MgCdCl4, sheet, +4% uniaxial strain in its plane, at right angles to a shortest lattice vector, other dimensions held / DFT-HSE06 / ionization energy 8.81 eV
GeBiInTe4, nanosheet, -0.5% in-plane biaxial strain / DFT (LDA) (remark: doubtful: the k-points may have missed a band edge, or a crossing of bands) / ionization energy 5.15 eV